At the r²SCAN+U level, SnMn3Ca4O12 in P21/c, monoclinic shows a density ρ of 4.85 g cm⁻³ and an energy relative to the most stable decomposition products of 31 meV atom⁻¹. At the r²SCAN+rVV10 level, ordered Sn0.5Ge0.5Te in R3m, rhombohedral shows a density ρ of 6.27 g cm⁻³ and a cohesive energy (E_coh) of 3.28 eV atom⁻¹.